DFT results

Task: estimate the HSE06 result for the (001) facet of Ge₂LaPd₄ (P4₂/mnm, No. 136) (slab thickness = 3.9 Å).
Answer: work function Φ 4.05 eV

Task: estimate the HSE06 result for a (11-20) film of Co₂Ni₇ (roughly 8 Å in thickness, a {211} face of the cubic parent, outermost nickel substituted with aluminum) (remark: doubtful).
Answer: work function Φ 4.35 eV

Q: What does vdW-DF3-opt2 give for the (001) facet of RhSn₄ (I4₁/acd, No. 142) (slab thickness = 11.6 Å)?
A: The work function Φ is 4.56 eV.

Q: What does PBEsol give for the (110) surface of Sc4TiIr5 (P4/mmm) (8.7 Å film)?
A: The work function Φ is 4.26 eV.

Q: What does PBEsol give for the (101̄0) facet of In₃Se (R3̄m, No. 166) (slab thickness = 6.8 Å)?
A: The work function Φ is 4.01 eV.

Q: What does HISS give for the (010) facet of CoGa₄IrSc₂ (Amm2, No. 38) (slab thickness = 8.1 Å)?
A: The work function Φ is 4.49 eV.

Q: What does PBEsol give for a (100) film of MgScHf (about 8 Å thick, with Zn for the outermost Mg)?
A: The work function Φ is 3.54 eV.

Q: What does r2SCAN give for the (101̄0) facet of Al₃RhSc₃Sn₂ (P6̄2m, No. 189) (slab thickness = 12.0 Å)?
A: The work function Φ is 3.71 eV.

Task: estimate the HISS result for a (001) film of NbRh (thickness ≈ 11 Å, Ta substituted for the outermost Nb).
Answer: work function Φ 4.60 eV

Q: What does v2-sregTM give for the (100) facet of Ca₃Sr₇ (P1̄, No. 2) (slab thickness = 11.1 Å)?
A: The work function Φ is 2.61 eV.

Q: What does r2SCAN give for the (100) surface of NiS2 (Pnnm) (4.5 Å film)?
A: The work function Φ is 4.97 eV.

Q: What does SOGGA give for the (112̄0) facet of CSnY₂ (R3̄m, No. 166) (slab thickness = 7.2 Å)?
A: The work function Φ is 2.32 eV.